| compound | system | theory | remark | result |
|---|---|---|---|---|
| CF3C(OH)=CHC(O)CF3 adsorbed on the bare Ti(0001) surface | non-dissociative adsorption, θ = 0.84 nm⁻² | vdW-DF2 | at best metastable, as a reacted form is lower in r2SCAN+rVV10 | length of the shortest adsorbate-to-surface O-Ti bond 2.12 Å |
| dicobalt hexacarbonyl tert-butylacetylene adsorbed on chlorinated rutile TiO2(110), with 2.6 terminal Cl and 2.6 bridging Cl per nm² | non-dissociative adsorption, θ = 0.44 nm⁻² | r²SCAN+rVV10 | - | length of the shortest adsorbate-to-surface O-Ti bond 2.29 Å; largest change in Co-C bond length on adsorption -0.035 Å; largest change in C-O bond length on adsorption 0.015 Å; largest change in Co-Co bond length on adsorption -0.014 Å |